LDA on r2SCAN+rVV10 geometries run on Pca2_1 Hf0.5Zr0.5O2 (001) slab in vacuum (6 cation layers), c polar axis, Hf and Zr ordered in alternate planes, 1×2 lateral cell, 2 pairs of OH⁻ (positive face) and H⁺ (negative face), 2 Lu at Hf sites plus 1 O vacancy per 53 Å² cell, dopants in the innermost layers (remark: not checked against measurements; includes a rearrangement of a face; sensitive to the arrangement of H; its sign can depend on which middle layer the dopants took) finished: doping-induced change in the vacuum level difference (positive polar surface minus negative polar surface) = -1.17 eV
a mean-field microkinetic model on RPBE//rev-vdW-DF2 (worse than guessing on published processes) run on two-step thermal ALD of Rh on Rh(211) (first CpRh(CH2=CHCH=CH2), then O3), doses: 10 Pa for 2 s then 100 Pa for 10 s, with 5 s purges (remark: this model missed its lab check; every site acts as a step edge in the model; the precursor already loosens a ligand as it lands; the model has no sink for the precursor's carbon, so any that stays limits growth; crowding rests on a rough rule; saturation is unsure, as dense layers rebuild the surface; no growth of Rh, with solid RhO2 favoured; that may be false, as this functional puts deposition too far uphill; not yet steady) finished: net number of Rh atoms deposited per unit area per cycle at 100 °C = 0.014 atoms/nm²
harmonic transition-state theory on optB88-vdW//rev-vdW-DF2 run on cleavage of SiH3Cl* into SiH2Cl* + H* on a Mo3Si(110) slab terminated by Si and pre-covered by 3.7 PF3 per nm², supercell area of 1.35 nm² (remark: the same calculation in rev-vdW-DF2 missed its lab check on clean surfaces' barriers; the layer rearranges into a higher form than its reference, and a lower one may exist) finished: log10(kf/s⁻¹) at 200 °C = 11.1, log10(kf/s⁻¹) at 300 °C = 11.5, log10(kf/s⁻¹) at 400 °C = 11.8, 300 °C reverse rate constant per site at unit coverages, log10(k/s⁻¹) = 9.8, log10 of the reactive sticking coefficient at 300 °C, neglecting site blocking by the layer = 0.0
r2SCAN molecular dynamics run on AlN(0001), with OH on three in four of the top Al atoms and H2O on the rest, recoil ejection of N from the surface, kick along the outward normal to the N atom, which has 4 N-Al bonds to the surface and lies 2.87 Å below the highest atom, 1.00 nm² cell at 0 K, one trajectory after a recoil of 16.32 eV finished: outward normal displacement of N at t = 41.99 fs = 3.51 angstrom, outward normal displacement of N at t = 52.49 fs = 4.03 angstrom, outward normal displacement of N at t = 62.86 fs = 4.52 angstrom, outward normal displacement of N at t = 74.76 fs = 5.06 angstrom, outward normal displacement of N at t = 85.64 fs = 5.55 angstrom
PBEsol on HSE06 geometries run on bixbyite In2O3, (Ga_{In}–Ga_{In}) defect complex, charge +1, spin 1/2, on the In site with 6 O at a mean 2.18 Å and the In site with 6 O at a mean 2.19 Å, about C1 symmetry, nucleus: In with 6 O at 2.12 to 2.31 Å, 2.31 Å from the atom with the most spin (remark: the isotropic part lacks core polarization) finished: A_iso(¹¹⁵In) = -54.4 MHz, anisotropic ¹¹⁵In hyperfine interaction constant b (A∥ = a + 2b) = -2.14 MHz
G0W0@ωB97X-D3(BJ)//ωB97X-D3(BJ) run on gaseous Mn(CO)4, name: tetracarbonylmanganese (remark: not checked against measurements; a ground state's spin is unsure) finished: electron binding energy of occupied level 13, numbered downward from the highest with degenerate levels taken together = 19.4 eV, electron binding energy of occupied level 14, numbered downward from the highest with degenerate levels taken together = 34.8 eV
rev-vdW-DF2 run on diffusion of subsurface F toward the Sc-terminated ScSi(010) surface, cell axes with c < a < b, adsorbed F at 5.2 nm⁻² (3/cell), least-bound atom only, rest left on the surface, outward from its best site 2.15–4.3 Å into the slab to its best site in the top 2.15 Å (remark: not checked against measurements; not the effective barrier, as the route passes a lower minimum that would trap the atom) finished: ETS − EIS without zero-point energy = 1.72 eV
HSE06 ΔSCF on r2SCAN+rVV10 geometries run on bare β-Si3N4 (0001) surface, surface N atom (bonded to 2 Si, and to Pt of the adsorbate; 0.1 Å below the adsorbate-free surface's top heavy atom) beside intact adsorbed Pt(MeCp)Me3, areal coverage of 0.67 per square nanometer (remark: its lab check passed, but had no case like this; the surface is metastable, as it has a lower form; partly dissociated, with a bond stretched by over 18%; at best metastable, as a reacted form is lower) finished: N 1s BE (vs. E_vac of the adsorbate-free surface, one-point calibration to experiment) = 401.77 eV, XPS chemical shift of N 1s from the substrate component = -0.89 eV
optB86b-vdW on r2SCAN geometries run on TiN (Fm-3m), Bi diffusing by the vacancy mechanism, substitutional on the N site, paired with V_N (remark: not checked against measurements) finished: solute–vacancy binding enthalpy at 0 K (positive when the pair is bound) = 0.26 eV
r2SCAN+rVV10//rev-vdW-DF2 run on reaction MoH2Cp2(g) + 14 H2(g) → Mo(s) + 10 CH4(g) (remark: this method missed its lab check, putting depositions too far uphill) finished: electronic reaction energy ΔEr = -13.17 eV, ΔrG at 200 °C, pi = 1 bar for every gas = -8.67 eV, ΔrG at 300 °C, pi = 1 bar for every gas = -8.20 eV, ΔrG at 400 °C, pi = 1 bar for every gas = -7.68 eV
r2SCAN on HSE06 geometries run on rutile TiO2 (P42/mnm), Mg on Ti's site next to a vacancy of O, charge -1, spin 1/2, about C1 symmetry, nucleus: Ti with 6 O at 1.92 to 2.00 Å, 3.58 Å from the atom with the most spin, mean of 2 alike finished: N↑ − N↓ in the atom's Voronoi cell = 0.026 electrons
r2SCAN+rVV10 run on Al2SbAs (P-4m2), Ru on Al's site, an ordered alloy (remark: the spin is unsure) finished: unpaired-electron count n_unp at a net charge of +1 = 0.0, unpaired-electron count n_unp at a net charge of 0 = 1, Ru local moment for q = 0 (PAW sphere) = 0.59 μB